Computed values

GFN1-xTB (tight binding) predicts that Liᵢ[0] in SiGe [Pm] (periodic cell with 32 atoms) has a theoretical ε(lowest unoccupied) − ε(highest occupied) of 0.000 eV.

PBEsol predicts that Asᵢ[0] in CuAu-ordered InAlAs₂ [P4̄m2] (periodic cell with 32 atoms) (remark: doubtful: the moment doesn't fit the electron count, so bands are partly filled on this k-mesh) has a theoretical ε(lowest unoccupied) − ε(highest occupied) of 0.000 eV.